the (11-20) Nb5N6 surface (P63/mcm, no. 193) was studied in r²SCAN, where its surface energy γ equals 2.25 J m⁻².
Within r²SCAN, the (01-11) Gd5Rh11 surface (P3m1, no. 156) is found to have a surface energy γ of 1.74 J m⁻².
Within r²SCAN, the (101) ScZrCo2Si2 surface (P21/m, no. 11) is found to have a surface energy γ of 1.77 J m⁻².
Within r²SCAN, the (111) surface of α-Sn (Fd-3m) is found to have a surface energy γ of 0.81 J m⁻². Experimentally, Sn (I41/amd) has a mean surface energy of 0.685 J/m² (solid-vapour, at the melting point).
Within r2SCAN+U+rVV10, a (101) slab of copper(I) sulfate (Cu2SO4) (I41/a, no. 88) (remark: may be polar) is found to have a surface energy γ of 0.43 J m⁻².
the (01-18) Mg5SeS4 surface (R-3m, no. 166) was studied in r2SCAN+rVV10, where its surface energy γ equals 0.84 J m⁻².
The (210) surface of ThPdSn (F-43m) was studied in r²SCAN, where its surface energy γ equals 1.42 J m⁻².
the (111) Cu2NiSi surface (F-43m, no. 216) (no spin) was studied in r²SCAN, where its surface energy γ equals 1.60 J m⁻².
Within r²SCAN, the (01-13) surface of NaTa3N4 (P-3m1) is found to have a surface energy γ of 1.27 J m⁻².
Within r²SCAN, the (10-11) Y7Ga16Sb surface (P6/mmm, no. 191) (another cut) is found to have a surface energy γ of 1.03 J m⁻².
Within r²SCAN, a (100) slab of sodium oxide (Na2O) (Pnma, no. 62) is found to have a surface energy γ of 0.57 J m⁻².
the (102) ScGeO surface (P4/nmm, no. 129) was studied in r²SCAN, where its surface energy γ equals 0.99 J m⁻².
Within r²SCAN, the (11-1) Ti6Ru6OsAl surface (C2/m, no. 12) is found to have a surface energy γ of 3.12 J m⁻².
Within r²SCAN, the (111) Rh2FeAl surface (Fm-3m, no. 225) is found to have a surface energy γ of 2.45 J m⁻².
the (101) double perovskite strontium zinc tungstate surface (P21/c, no. 14) was studied in r²SCAN, where its surface energy γ equals 1.11 J m⁻².
The (031) surface of La2Th (Immm) was studied in r2SCAN+rVV10, where its surface energy γ equals 0.98 J m⁻².